Q: What does HSE03 give for a freestanding sheet of monoclinic ordered In0.5Ga0.5S [Cm] (3L)?
A: The calculated band gap is 2.34 eV.

Task: estimate the r²SCAN result for a slab model of the (100) surface of BaGa3Al (≈11 Å thick, Al → Sn substitution at the outermost Al sites).
Answer: calculated band gap 0.00 eV